formula & space group & case & functional & result \\
\hline
Ti₈AgPdZn₂ & I4/mmm & under uniaxial strain of +1% in the [001] direction, other dimensions fixed & r2SCAN meta-GGA & near-Fermi-level density of states (DOS, window half-width ≈ 0.4 eV) 0.683 states/eV per atom; strain energy Es 0.761 meV per atom; uniaxial stress (+ tensile, − compressive) 1.517 GPa \\
Nb₂Sn₃SSe₉ & P3m1 & (0001)-plane biaxial strain: +1.5% & SG4 & near-Fermi-level density of states (DOS, window half-width ≈ 0.4 eV) 0.324 states/eV per atom \\
TiFeN & P4/nmm & 90° spiral magnetic order & HSE06 hybrid DFT & near-Fermi-level density of states (DOS, window half-width ≈ 0.4 eV) 0.256 states/eV per atom; largest atomic spin magnetic moment 2.682 Bohr magnetons \\
GdScCu4 & P21/m & - & HSE12s & near-Fermi-level density of states (DOS, window half-width ≈ 0.4 eV) 0.543 states/eV per atom; spin polarisation near the Fermi level 4.60 %; largest atomic spin magnetic moment 7.215 Bohr magnetons \\
HfZr₇C₄N & R3m & - & LAK & near-Fermi-level density of states (DOS, window half-width ≈ 0.4 eV) 0.342 states/eV per atom \\
AuCo₅Sn₆ & P3̄m1 & - & DFT-LDA & near-Fermi-level density of states (DOS, window half-width ≈ 0.4 eV) 0.849 states/eV per atom; largest atomic spin magnetic moment 0.000 Bohr magnetons \\
Ti₃MoAl₈ & Cm & - & rMS-RPBEl & near-Fermi-level density of states (DOS, window half-width ≈ 0.4 eV) 0.483 states/eV per atom \\
C28H15N5 & P-1 & at 1 GPa & r2SCAN+D3(BJ) & near-Fermi-level density of states (DOS, window half-width ≈ 0.4 eV) 0.096 states/eV per atom \\